Relaxed structures from a DFT study of NO adsorbed on Mo(110) precovered with 4.5 N(CH3)2 per nm²

They can include metastable forms and reference structures, such as a clean host or a free molecule. Learned potentials proposed many of the starting structures, and made any amorphous part.

A slab (C10H30Mo64N6O), relaxed in rev-vdW-DF2 with the first 32 atoms held:
111
Lattice="10.9074 0 0 -3.6358 10.2836 0 0 0 22.5" pbc="T T F"
Mo 0 0 6
Mo 2.727 0 6
Mo 5.454 0 6
Mo 8.181 0 6
Mo -0.909 2.571 6
Mo 1.818 2.571 6
Mo 4.545 2.571 6
Mo 7.272 2.571 6
Mo -1.818 5.142 6
Mo 0.909 5.142 6
Mo 3.636 5.142 6
Mo 6.363 5.142 6
Mo -2.727 7.713 6
Mo 0 7.713 6
Mo 2.727 7.713 6
Mo 5.454 7.713 6
Mo 0.909 1.285 8.226
Mo 3.636 1.285 8.226
Mo 6.363 1.285 8.226
Mo 9.089 1.285 8.226
Mo 0 3.856 8.226
Mo 2.727 3.856 8.226
Mo 5.454 3.856 8.226
Mo 8.181 3.856 8.226
Mo -0.909 6.427 8.226
Mo 1.818 6.427 8.226
Mo 4.545 6.427 8.226
Mo 7.272 6.427 8.226
Mo -1.818 8.998 8.226
Mo 0.909 8.998 8.226
Mo 3.636 8.998 8.226
Mo 6.363 8.998 8.226
Mo 7.257 2.584 10.436
Mo 3.658 5.128 10.447
Mo 6.379 5.112 10.42
Mo 5.452 7.713 10.442
Mo 1.84 10.27 10.448
Mo 1.788 2.606 10.493
Mo 4.512 2.595 10.472
Mo 9.986 2.594 10.473
Mo -1.796 5.12 10.473
Mo 0.95 5.11 10.483
Mo -0.031 7.743 10.483
Mo 2.702 7.742 10.476
Mo 8.163 7.727 10.466
Mo -3.606 10.278 10.458
Mo -0.871 10.258 10.466
Mo 4.566 10.275 10.451
Mo 0.941 1.256 12.542
Mo 3.631 1.269 12.532
Mo 6.333 1.293 12.519
Mo 9.092 1.3 12.533
Mo -0.813 6.363 12.549
Mo 1.823 6.406 12.539
Mo 4.533 6.431 12.507
Mo 7.339 6.439 12.588
Mo 5.488 3.827 12.661
Mo 8.137 3.898 12.663
Mo 3.628 8.96 12.669
Mo 6.28 9.061 12.707
Mo -1.811 9.034 12.809
Mo -0.056 3.879 12.943
Mo 2.759 3.864 12.922
Mo 0.934 9.002 12.916
N 7.599 7.985 13.925
N 9.171 3.625 14.533
N 4.43 4.151 14.511
N 2.527 9.194 14.515
H 6.248 1.077 14.638
N 1.345 3.688 14.597
H 4.484 6.341 14.586
N -0.547 8.833 14.56
H 9.458 1.464 14.658
H -0.546 6.694 14.711
O 6.695 8.726 14.7
H 1.094 1.553 14.791
H 3.165 0.596 15.058
H 4.419 2.135 15.146
H 8.645 5.612 15.093
H 1.385 5.745 15.068
H 2.559 7.16 15.076
C 9.028 2.337 15.218
C 4.706 5.425 15.186
C 6.353 0.155 15.256
C -0.685 7.605 15.335
H 7.971 2.144 15.449
C 1.319 2.458 15.394
C 4.659 3.128 15.541
C 8.728 4.615 15.534
H 5.764 5.496 15.497
C 2.733 8.144 15.521
C -0.686 9.917 15.538
C 1.356 4.777 15.581
H 7.359 0.173 15.715
H -1.682 7.554 15.809
H 2.281 2.282 15.898
H 5.718 3.122 15.871
H 7.727 4.339 15.919
H 3.77 8.173 15.912
H -1.713 9.947 15.951
H 5.603 0.273 16.063
H 4.072 5.556 16.086
H 0.087 7.532 16.124
H 9.579 2.318 16.179
H 0.548 2.521 16.179
H 2.232 4.694 16.25
H 0.452 4.751 16.215
H 4.042 3.326 16.441
H -1.498 4.646 16.407
H 2.047 8.282 16.381
H 0.015 9.772 16.384

A slab (C10H30Mo64N6O), relaxed in rev-vdW-DF2 with the first 32 atoms held:
111
Lattice="10.9074 0 0 -3.6358 10.2836 0 0 0 22.5" pbc="T T F"
Mo 0 0 6
Mo 2.727 0 6
Mo 5.454 0 6
Mo 8.181 0 6
Mo -0.909 2.571 6
Mo 1.818 2.571 6
Mo 4.545 2.571 6
Mo 7.272 2.571 6
Mo -1.818 5.142 6
Mo 0.909 5.142 6
Mo 3.636 5.142 6
Mo 6.363 5.142 6
Mo -2.727 7.713 6
Mo 0 7.713 6
Mo 2.727 7.713 6
Mo 5.454 7.713 6
Mo 0.909 1.285 8.226
Mo 3.636 1.285 8.226
Mo 6.363 1.285 8.226
Mo 9.089 1.285 8.226
Mo 0 3.856 8.226
Mo 2.727 3.856 8.226
Mo 5.454 3.856 8.226
Mo 8.181 3.856 8.226
Mo -0.909 6.427 8.226
Mo 1.818 6.427 8.226
Mo 4.545 6.427 8.226
Mo 7.272 6.427 8.226
Mo -1.818 8.998 8.226
Mo 0.909 8.998 8.226
Mo 3.636 8.998 8.226
Mo 6.363 8.998 8.226
Mo 0.016 0.007 10.443
Mo 4.509 2.539 10.424
Mo 3.663 5.132 10.431
Mo -2.72 7.723 10.41
Mo 5.459 0 10.474
Mo 8.162 0.009 10.454
Mo 1.802 2.577 10.492
Mo 7.256 2.578 10.463
Mo 9.979 2.585 10.485
Mo -1.802 5.109 10.495
Mo 0.934 5.131 10.459
Mo 6.351 5.149 10.451
Mo 0.001 7.719 10.461
Mo 2.747 7.71 10.494
Mo 5.449 7.716 10.507
Mo -0.906 10.264 10.461
Mo 0.984 1.251 12.55
Mo 9.03 1.296 12.549
Mo 5.389 3.898 12.528
Mo -0.927 6.394 12.534
Mo 1.87 6.382 12.544
Mo 6.433 9.036 12.525
Mo 7.314 6.435 12.617
Mo 3.715 1.34 12.676
Mo 6.347 1.252 12.67
Mo 2.703 3.825 12.672
Mo 0.839 8.91 12.675
Mo -1.817 9.012 12.66
Mo 3.568 9.021 12.694
Mo 8.224 3.834 12.769
Mo -0.042 3.86 12.907
Mo 4.6 6.589 12.852
N 6.654 4.79 13.787
O 6.255 6.025 14.389
H 9.704 1.294 14.535
N 5.147 1.47 14.502
N 1.499 3.793 14.5
N 4.291 8.072 14.521
N -0.617 8.759 14.461
N 9.357 3.446 14.574
H -0.437 6.607 14.592
H 6.412 8.665 14.572
H 1.164 1.7 14.817
H 4.654 3.544 14.793
H 1.634 5.878 14.827
H 1.782 9.698 14.98
H 2.954 0.497 15.088
C 9.236 2.109 15.163
C -0.689 7.506 15.205
H 2.349 7.584 15.206
C 5.493 8.557 15.21
C 5.084 2.681 15.336
H 8.925 5.395 15.284
C 5.564 0.405 15.431
H 8.187 1.864 15.4
C 1.48 2.613 15.363
C 1.67 4.934 15.395
C -0.959 9.789 15.456
C 3.356 7.744 15.607
H 6.634 0.505 15.698
H 6.081 2.976 15.715
C 9.033 4.379 15.667
H -1.686 7.367 15.664
H 5.302 9.528 15.7
H -2.045 9.78 15.68
H 2.471 2.407 15.802
H 2.646 4.887 15.914
H 0.068 7.48 16.019
H 5.831 7.832 15.976
H 9.816 2.018 16.103
H 8.069 4.102 16.135
H 3.693 6.84 16.148
H 4.435 2.502 16.217
H 0.771 2.757 16.2
H 0.872 4.985 16.162
H 3.303 8.57 16.342
H 4.993 0.458 16.377
H -0.428 9.597 16.409
H -1.099 4.356 16.457

A slab (C10H30Mo64N6O), relaxed in rev-vdW-DF2 with the first 32 atoms held:
111
Lattice="10.9074 0 0 -3.6358 10.2836 0 0 0 22.5" pbc="T T F"
Mo 0 0 6
Mo 2.727 0 6
Mo 5.454 0 6
Mo 8.181 0 6
Mo -0.909 2.571 6
Mo 1.818 2.571 6
Mo 4.545 2.571 6
Mo 7.272 2.571 6
Mo -1.818 5.142 6
Mo 0.909 5.142 6
Mo 3.636 5.142 6
Mo 6.363 5.142 6
Mo -2.727 7.713 6
Mo 0 7.713 6
Mo 2.727 7.713 6
Mo 5.454 7.713 6
Mo 0.909 1.285 8.226
Mo 3.636 1.285 8.226
Mo 6.363 1.285 8.226
Mo 9.089 1.285 8.226
Mo 0 3.856 8.226
Mo 2.727 3.856 8.226
Mo 5.454 3.856 8.226
Mo 8.181 3.856 8.226
Mo -0.909 6.427 8.226
Mo 1.818 6.427 8.226
Mo 4.545 6.427 8.226
Mo 7.272 6.427 8.226
Mo -1.818 8.998 8.226
Mo 0.909 8.998 8.226
Mo 3.636 8.998 8.226
Mo 6.363 8.998 8.226
Mo 1.863 2.565 10.436
Mo 4.569 2.574 10.427
Mo 7.264 2.579 10.42
Mo 6.339 5.164 10.444
Mo 5.454 7.719 10.439
Mo 0.002 0.013 10.453
Mo 2.715 0.024 10.476
Mo -0.878 2.563 10.464
Mo 0.878 5.173 10.497
Mo 3.61 5.181 10.468
Mo 9.078 5.159 10.463
Mo -2.718 7.69 10.484
Mo 0.039 7.673 10.474
Mo 2.76 7.689 10.471
Mo 1.827 10.281 10.464
Mo 4.549 10.279 10.498
Mo 0.038 3.828 12.534
Mo 2.722 3.828 12.516
Mo 5.443 3.803 12.548
Mo 8.162 3.852 12.524
Mo -1.739 8.888 12.527
Mo 0.941 8.913 12.531
Mo 6.292 1.315 12.648
Mo 9.077 1.352 12.575
Mo 3.607 1.215 12.687
Mo 4.558 6.43 12.651
Mo 7.225 6.435 12.675
Mo 6.413 8.981 12.712
Mo 3.637 9.11 12.689
Mo 0.949 1.282 12.795
Mo 1.88 6.347 12.937
Mo -0.963 6.39 12.948
N 10.387 0.448 13.872
N 6.715 0.373 14.511
N 2.328 1.08 14.489
N 8.28 6.008 14.523
H 8.616 3.845 14.558
N 0.441 6.216 14.599
N 3.592 6.331 14.558
H -1.316 9.23 14.69
O 6.512 9.597 14.661
H 1.056 10.088 14.747
H 0.19 4.079 14.798
H 4.022 4.249 14.788
H 8.631 1.26 14.904
H 2.273 3.15 14.909
H 3.346 8.406 14.968
C 8.105 4.678 15.123
H 0.659 8.257 15.075
H 7.04 4.429 15.277
H 7.973 7.992 15.251
C -1.436 10.154 15.301
C 5.54 0.158 15.358
C 7.741 0.883 15.429
C 2.26 2.191 15.442
C 0.397 4.991 15.401
C 3.996 5.183 15.381
C 3.76 7.499 15.437
C 7.905 6.957 15.589
C 0.465 7.307 15.579
H 4.829 7.683 15.652
H 5.222 1.105 15.837
H 5.013 5.34 15.792
H -2.418 10.114 15.801
H 1.353 4.823 15.925
H 6.859 6.784 15.908
H 7.329 1.724 16.022
H 1.324 2.148 16.036
H 8.088 0.098 16.127
H 3.117 2.162 16.144
H 8.605 4.609 16.11
H -0.491 7.387 16.124
H -0.644 10.099 16.074
H 3.318 5.037 16.247
H -0.394 5.059 16.168
H 2.106 9.708 16.165
H 1.261 7.139 16.326
H 3.243 7.352 16.406
H -2.368 6.809 16.486

A slab (C10H30Mo64N6O), relaxed in rev-vdW-DF2 with the first 32 atoms held:
111
Lattice="10.9074 0 0 -3.6358 10.2836 0 0 0 22.5" pbc="T T F"
Mo 0 0 6
Mo 2.727 0 6
Mo 5.454 0 6
Mo 8.181 0 6
Mo -0.909 2.571 6
Mo 1.818 2.571 6
Mo 4.545 2.571 6
Mo 7.272 2.571 6
Mo -1.818 5.142 6
Mo 0.909 5.142 6
Mo 3.636 5.142 6
Mo 6.363 5.142 6
Mo -2.727 7.713 6
Mo 0 7.713 6
Mo 2.727 7.713 6
Mo 5.454 7.713 6
Mo 0.909 1.285 8.226
Mo 3.636 1.285 8.226
Mo 6.363 1.285 8.226
Mo 9.089 1.285 8.226
Mo 0 3.856 8.226
Mo 2.727 3.856 8.226
Mo 5.454 3.856 8.226
Mo 8.181 3.856 8.226
Mo -0.909 6.427 8.226
Mo 1.818 6.427 8.226
Mo 4.545 6.427 8.226
Mo 7.272 6.427 8.226
Mo -1.818 8.998 8.226
Mo 0.909 8.998 8.226
Mo 3.636 8.998 8.226
Mo 6.363 8.998 8.226
Mo 2.717 0.015 10.439
Mo -0.002 0.053 10.414
Mo 1.843 2.569 10.446
Mo 3.612 5.133 10.439
Mo 6.338 5.142 10.445
Mo 0.021 7.695 10.45
Mo 5.438 0.003 10.471
Mo 8.157 0.029 10.525
Mo 4.551 2.546 10.501
Mo 7.303 2.524 10.506
Mo -0.894 2.557 10.453
Mo 0.918 5.15 10.462
Mo 9.066 5.156 10.468
Mo -2.723 7.701 10.472
Mo 2.736 7.718 10.459
Mo 5.464 7.692 10.454
Mo -0.032 3.844 12.506
Mo 8.146 3.841 12.549
Mo 5.451 3.854 12.518
Mo -1.84 9.022 12.51
Mo 4.606 6.468 12.588
Mo 0.943 8.955 12.561
Mo 6.387 9.069 12.55
Mo 0.928 1.24 12.663
Mo 3.582 1.343 12.666
Mo 2.725 3.923 12.702
Mo -0.903 6.383 12.676
Mo 1.84 6.418 12.67
Mo 3.556 9.008 12.658
Mo 7.347 6.445 12.776
Mo 6.33 1.176 12.972
Mo 9.085 1.332 12.961
N 5.183 8.146 13.839
O 5.788 6.859 14.275
N 4.644 1.064 14.528
N -0.172 1.432 14.52
N 2.335 5.314 14.52
N -2.122 6.577 14.476
H -2.017 8.722 14.649
N 7.682 1.309 14.671
H -0.212 3.568 14.651
H 1.029 9.176 14.704
H 0.241 5.534 14.844
H 7.189 3.372 14.873
H 4.431 5.204 14.91
H 8.854 4.535 14.953
H 4.716 3.108 15.103
H 6.929 9.69 15.133
C 0.087 2.674 15.239
H 4.369 9.535 15.205
C -2.098 7.801 15.265
C 0.719 10.103 15.25
C 3.493 5.455 15.418
C 1.188 5.575 15.404
C 0.042 0.363 15.505
C 4.347 2.146 15.482
C 7.511 2.515 15.492
H 1.155 2.772 15.504
C 8.682 5.493 15.454
H -0.354 10.028 15.496
H 3.255 2.241 15.645
C 7.746 0.213 15.659
H 1.118 0.255 15.743
H 3.581 6.489 15.805
H 1.272 6.586 15.85
H 7.683 5.487 15.93
H 7.883 7.91 15.863
H 8.443 2.767 16.022
H -1.229 7.804 15.954
H 6.776 0.117 16.171
H -0.507 2.744 16.174
H 1.144 4.85 16.242
H 1.285 10.042 16.201
H 6.738 2.359 16.262
H 3.378 4.775 16.286
H -1.467 5.6 16.257
H 8.49 0.444 16.44
H 10.436 0.601 16.455
H 4.809 1.948 16.47

A slab (C10H30Mo64N5), relaxed in rev-vdW-DF2 with the first 32 atoms held:
109
Lattice="10.9074 0 0 -3.6358 10.2836 0 0 0 22.5" pbc="T T F"
Mo 0 0 6
Mo 2.727 0 6
Mo 5.454 0 6
Mo 8.181 0 6
Mo -0.909 2.571 6
Mo 1.818 2.571 6
Mo 4.545 2.571 6
Mo 7.272 2.571 6
Mo -1.818 5.142 6
Mo 0.909 5.142 6
Mo 3.636 5.142 6
Mo 6.363 5.142 6
Mo -2.727 7.713 6
Mo 0 7.713 6
Mo 2.727 7.713 6
Mo 5.454 7.713 6
Mo 0.909 1.285 8.226
Mo 3.636 1.285 8.226
Mo 6.363 1.285 8.226
Mo 9.089 1.285 8.226
Mo 0 3.856 8.226
Mo 2.727 3.856 8.226
Mo 5.454 3.856 8.226
Mo 8.181 3.856 8.226
Mo -0.909 6.427 8.226
Mo 1.818 6.427 8.226
Mo 4.545 6.427 8.226
Mo 7.272 6.427 8.226
Mo -1.818 8.998 8.226
Mo 0.909 8.998 8.226
Mo 3.636 8.998 8.226
Mo 6.363 8.998 8.226
Mo 0.017 -0.001 10.447
Mo 3.655 5.138 10.417
Mo 8.175 7.707 10.435
Mo 5.46 0.009 10.479
Mo 8.165 0.004 10.461
Mo 1.806 2.579 10.495
Mo 4.539 2.572 10.48
Mo 7.264 2.578 10.457
Mo 9.982 2.582 10.484
Mo -1.792 5.109 10.474
Mo 0.934 5.128 10.453
Mo 6.355 5.151 10.457
Mo -0.004 7.724 10.462
Mo 2.734 7.723 10.485
Mo 5.44 7.725 10.473
Mo -0.902 10.272 10.458
Mo 9.05 1.277 12.542
Mo -0.91 6.384 12.537
Mo 1.834 6.383 12.527
Mo 6.43 8.986 12.546
Mo 0.985 1.241 12.554
Mo 5.412 3.947 12.565
Mo 7.3 6.417 12.557
Mo 6.371 1.249 12.665
Mo 3.718 1.351 12.681
Mo 2.67 3.822 12.668
Mo 8.161 3.865 12.67
Mo 4.587 6.506 12.709
Mo 0.852 8.924 12.683
Mo -1.814 9.021 12.672
Mo 3.575 9.002 12.696
Mo -0.063 3.872 12.886
N 5.176 1.584 14.468
N 9.246 3.528 14.514
N 1.464 3.767 14.496
N 4.327 7.911 14.473
N -0.593 8.765 14.467
H 9.664 1.391 14.576
H 4.847 3.747 14.571
H -0.438 6.611 14.615
H 6.464 8.423 14.561
H 1.16 1.666 14.81
H 1.592 5.846 14.846
H 2.97 0.508 15.074
H 8.697 5.485 15.114
H 2.334 7.576 15.103
H 1.703 9.851 15.113
C 9.183 2.218 15.171
C 5.218 2.87 15.172
C -0.648 7.52 15.227
C 5.539 8.33 15.19
C 1.483 2.581 15.349
H 8.147 1.942 15.429
C 1.63 4.899 15.404
C 5.527 0.58 15.491
C 3.333 7.707 15.539
C -0.93 9.801 15.457
H 6.223 3.099 15.568
C 8.89 4.504 15.56
H -1.629 7.398 15.724
H 5.381 9.285 15.729
H -2.013 9.786 15.695
H 6.596 0.65 15.77
H 2.491 2.384 15.756
H 2.604 4.847 15.926
H 5.844 7.558 15.929
H 4.513 2.874 16.031
H 0.138 7.499 16.013
H 9.772 2.202 16.109
H 7.968 4.19 16.086
H 0.799 2.709 16.21
H 0.83 4.935 16.171
H 3.592 6.826 16.157
H 3.295 8.585 16.211
H -1.218 4.591 16.323
H 4.939 0.742 16.415
H -0.383 9.625 16.404
